Computed values

Compound & Space group & Case & Theory & Result \\
\hline
BiCdBaF & #129 & +2% uniaxial strain along [001] & PET-MAD-S 1.6 (machine-learned potential) & average volume per atom 27.2 Å³/atom \\
Mo$_{2}$SSe$_{2}$Te & #156 & - & GW (G0W0 from PBE) & calculated direct band gap 1.094 eV \\